r2SCAN+rVV10 with HSE06 band edges gives interstitial Cl in Al2SbAs (P-4m2) (an ordered alloy) (remark: a lower state may be missing; spin-orbit coupling matters here, and is left out) a transition level above valence band (+1/-1) of 0.56 eV and a transition level below conduction band (+1/-1) of 0.77 eV.
LAK on r2SCAN+rVV10 geometries predicts that hexagonal 2H-MoSe2 (P63/mmc) with Mo sites 4.17% occupied by Zr (6.7×10²⁰ dopants/cm³) (bulk layered material, ordered neutral dopants, lattice constants fixed at pristine r2SCAN+rVV10 values, SOC neglected) (remark: not checked against measurements; the sampled k-points may miss some valleys) has a Fermi level below the valence band edge (undoped host with as many holes in jellium) of 0.407 eV.
PBEsol on HSE06 geometries gives the lanthanum-silicon pair (La_Zr–Si_Hf) in HZO (HfZrO4) (Pc) (polar orthorhombic phase, Hf and Zr in alternate (001) planes, charge 0, spin 1/2, about C1 symmetry, nucleus: O with 1 Hf at 1.99 Å, 1 Zr at 2.05 Å and 1 O at 2.19 Å, with the most spin) (remark: a lower, rearranged state exists) an isotropic ¹⁷O hyperfine coupling a of -25.3 MHz, an axial ¹⁷O hyperfine coupling b (A∥ = a + 2b) of -77.7 MHz, a quadrupole coupling eQVzz/h of ¹⁷O of -7.95 MHz and a net spin on the atom (in its Voronoi cell) of 0.500 electrons.
PBEsol ΔSCF on r2SCAN+rVV10 geometries predicts that a surface Ru atom (bonded to 9 Ru, and to Hf of the adsorbate; 0.1 Å above the adsorbate-free surface's top heavy atom) beside intact adsorbed Hf(MeCp)2Me(OMe) on bare (0001)-oriented ruthenium surface (surface coverage 0.63 nm⁻²) (remark: its lab check passed, but had no case like this; partly dissociated, with a bond stretched by over 18%; at best metastable, as a reacted form is lower) has a core-level Ru 3d5/2 binding energy (from the Fermi level, calibrated to one measured line) of 279.67 eV and a core-level Ru 3d5/2 binding-energy shift (relative to the substrate's own line) of -0.32 eV.